Calculated properties

C8 Hf11 Zr4 [P3m1, no. 156] | r2SCAN | ΔH_f: -0.8 eV atom⁻¹
Os15 Pd1 Si16 [R3, no. 146] | r2SCAN | ΔH_f: -0.4 eV atom⁻¹
W4Mo3Te6S8 [R3] | r2SCAN+rVV10 | ΔH_f: -0.6 eV atom⁻¹
PtSe2 [R-3m] | HSE06+D3 | ΔH_f: -0.4 eV atom⁻¹